Q: What does r2SCAN with semicore states give for an In atom (bonded to 6 O at 2.11 to 2.30 Å) in InGaZnO4 (amorphous, low density, 4.75 g/cm³) (defect-free, melt-quenched sample 2) (remark: such values missed their lab check, which had only other elements; a learned potential made the glass)?
A: The quadrupole coupling C_Q of ¹¹⁵In is 234 MHz.